Computed values

P substituting for Sc at the coincidence interface of Al3Sc(111) with Si-terminated 3C-SiC(111), one solute atom per 1.16 nm², matched at 4:13 surface cells, rotated by 13.9°, SiC strained by 4.1% and 4.1% | RPBE (remark: not checked against measurements; an idealized interface, with no sites tried inside the SiC) | E_seg,min (from a substitutional site in bulk Al3Sc, negative if bound): -1.80 eV
Mg on the Sc sublattice at the Σ5 (310)[001] symmetric tilt GB of Cu3Au-type Al3Sc, solute coverage of one atom per 1.06 nm² | RPBE (remark: not checked against measurements) | E_seg,min (from a substitutional site in bulk Al3Sc, negative if bound): -0.92 eV